DFT results

crystal	space group	case	theory	remark	specific surface energy [J m-2]
TiRhPtAu	I-4m2	(100) surface, 7.9 Å film	r²SCAN+SOC	doubtful: it includes the strain energy of another functional's geometry	2.19
GaZn4Au (110)	P4/mmm	7.3 Å thick film	GGA-PBEsol	-	0.57
VPbAsO6 (11-20)	P312	7.5 Å thick film	GGA-PBEsol	-	0.50
Sn2Cu2Mg2Sr (11-20)	R-3m	11.2 Å thick film	GGA-PBEsol	-	0.88